DFT results

InGa$_{2}$AlP$_{4}$ (11$\bar{2}$0) [P3m1, #156], 3.9 Å thin film / HSE06 / ionization potential 6.3 eV
LiTaIrAl [F-43m], neutral Ir vacancy, 32-atom cell, from the pure elements / LDA (remark: doubtful: it includes the strain energy of another functional's geometry) / defect formation energy 6.4 eV
Pb$_{3}$CdSSe$_{3}$ [Imm2, #44], two-dimensional (2D) nanosheet, 2 ML / rVV10 (remark: doubtful) / CBM depth below vacuum 4.0 eV
Mg$_{6}$ZnGa [I4/mmm, #139], point defect Li$_{\mathrm{Ga}}$, substituted fraction x = 1/5 / PBEsol / electronic density of states near the Fermi level (within about 0.4 eV) 0.375 states/eV per atom
MgPt$_{2}$Ga (10$\bar{1}$0) [P6$_{3}$/mmc, #194], 11.0 Å thin film / rev-vdW-DF2 (remark: doubtful: it includes the strain energy of another functional's geometry) / surface energy per unit area 1.7 J m⁻²
V$_{2}$NbMoTe$_{8}$ [Pmm2, #25] / rVV10 / cell volume per atom 27 Å^3/atom
Hf$_{2}$ZrS$_{4}$Se$_{2}$ [C2, #5], two-dimensional (2D) nanosheet, 2 ML / HSEsol / calculated E$_{g}$^dir 2.162 eV
V$_{2}$AuS$_{4}$ (100) [Imm2, #44], 6.3 Å thin film / r2SCAN+rVV10 / workfunction 5.0 eV
WAl$_{5}$ [P6$_{3}$22, #182], point defect Hf$_{\mathrm{W}}$, substituted fraction x = 1/6 / r2SCAN / substitution energy 0.1 eV
Nb$_{6}$WRh [Pm$\bar{3}$, #200], neutral point defect V$_{\mathrm{W}}$, 32-atom host supercell, chemical potentials taken from the elemental phases / PBEsol / defect formation energy 2.9 eV
BiSb2GaTe6 [Cm], sheet, 1 layer / HSE03 / CBM depth below vacuum 4.3 eV
PdNiF$_{6}$ (11$\bar{2}$0) [R$\bar{3}$, #148], 4.9 Å thin film / PBEsol / surface energy per unit area 0.7 J m⁻²
In4AlPSb4 [Imm2], (100) surface, 8.9 Å film / HLE17 / calculated E$_{g}$^dir 1.255 eV
Y$_{4}$Ge$_{2}$N (001) [I4/mmm, #139], 22.6 Å thin film / PBEsol / surface energy per unit area 0.9 J m⁻²
HfTaN$_{2}$ (10$\bar{1}$0) [P$\bar{3}$m1, #164], 7.7 Å thin film / r2SCAN / electronic density of states near the Fermi level (within about 0.2 eV) 0.494 states/eV per atom
SrLuCuSe$_{3}$ [Cmcm, #63], point defect Zr$_{\mathrm{Lu}}$, substituted fraction x = 1/6 / r2SCAN+D3(BJ) / total magnetization of the cell 1 Bohr magnetons / maximum local spin moment 0.573 Bohr magnetons
TaRh2Al, (110) film, about 10 Å thick / HSE06 / electronic density of states near the Fermi level (within about 0.2 eV) 0.487 states/eV per atom
Mg2Rh5B4 [Fmmm] / r2SCAN+SOC / formation energy from the elements -0.5 eV atom⁻¹
Cd3Se2S [F222] / r2SCAN / bulk modulus B 55 GPa
FrNa$_{2}$P [Pmmn, #59] / SCAN+rVV10 / calculated band gap E$_{g}$ 0.4 eV
HfSeTe [C2/m, #12], point defect S$_{\mathrm{Se}}$, substituted fraction x = 1/12 / TM / electronic density of states near the Fermi level (within about 0.4 eV) 0.151 states/eV per atom
MoReS$_{3}$Te [Pm, #6], point defect P$_{\mathrm{S}}$ (site 1 of 3), with 8.33% phosphorus / r2SCAN+D3(BJ) (remark: doubtful: the cells may differ in a second way, such as a distortion that only some of them made, so their differences needn't come from the stated change) / electronic density of states near the Fermi level (within about 0.4 eV) 0.334 states/eV per atom
LiTlCl$_{4}$ [C2/m, #12] / optB86b-vdW / conduction-band effective mass 0.54 m0
CsTlO2 [R-3m] / PBEsol / elastic modulus C$_{33}$ 135.4 GPa / elastic modulus C$_{44}$ 24.53 GPa / ν$_{H}$ 0.352 / longitudinal sound velocity v$_{l}$ (polycrystalline) 3.651 km s⁻¹ / speed of sound (shear waves, polycrystal) 1.745 km s⁻¹ / θ$_{D}$ from elastic constants 222.9 K
LiAuH$_{2}$ (11$\bar{2}$0) [R$\bar{3}$m, #166], 11.0 Å thin film / mBEEF / calculated band gap E$_{g}$ 1.3 eV
Ca2Ir2GaAl [C2/c], (001) surface, 8.3 Å film / PBEsol / workfunction 3.6 eV
TlAlSe2 [I4/mcm] / evGW0@r2SCAN / calculated band gap E$_{g}$ 1.3 eV
Ba2Sr7, (10-11) film, about 10 Å thick ({811} on the underlying cubic axes), with Eu for the outermost Sr / HSE06 / calculated band gap E$_{g}$ 0.0 eV
KInSe (001) [Cmcm, #63], 13.0 Å thin film / PBEsol / calculated E$_{g}$^dir 0.766 eV
ordered Sn$_{0.5}$Si$_{2.5}$N$_{4}$ [Pm, #6], neutral point defect V$_{\mathrm{N}}$ (site 4 of 8), simulation box of 28 atoms / r2SCAN / total magnetization of the cell 1 Bohr magnetons / maximum local spin moment 0.203 Bohr magnetons
CmAs, (001)-cut slab, ~12 Å thick / PBEsol (remark: doubtful) / spin polarisation near the Fermi level 20.49 %
InGa$_{3}$N$_{2}$As$_{2}$ [Pm, #6], point defect Sn$_{\mathrm{As}}$ (next to 3 Ga and 1 In), substituted fraction x = 1/8 / r2SCAN / unit-cell parameter a 6.165 Å / b-axis length 3.580 Å / lattice constant c 6.523 Å / mean dopant–neighbour distance over the 4 closest atoms 2.592 Å / relative change in volume per atom 1.403 %